[DFT-HSE06] Ge vacancy near the SiO2/Ge(001) interface, d = 7.7 Å into Ge from interface 1, 4 bonded Ge neighbours (remark: one site in one model; not converged with the cell's size; this method missed its lab check): defect level for the vertical transition from charge -1 to -2, measured from the germanium valence band edge = 0.31 eV, relaxation energy after the vertical transition from charge -1 to -2 = 0.18 eV, defect level for the vertical transition from charge -2 to -1, measured from the germanium valence band edge = 0.01 eV, relaxation energy after the vertical transition from charge -2 to -1 = 0.13 eV, configuration coordinate displacement ΔQ for the -1/-2 transition = 3.9 amu^½ Å
[DFT-HSE06] O vacancy close to the Ge(110)/GeO2 interface, 0.3 Å deep in the a-GeO2 layer measured from interface 1, bonded to 2 Ge (remark: one site in one model; one charge is only metastable; the carrier is trapped on other atoms nearby; this method missed its lab check; includes rebonding): defect level for the vertical transition from charge -1 to 0, measured from the germanium valence band edge = 0.15 eV, relaxation energy after the vertical transition from charge -1 to 0 = 2.37 eV, configuration coordinate displacement ΔQ for the 0/-1 transition = 16.1 amu^½ Å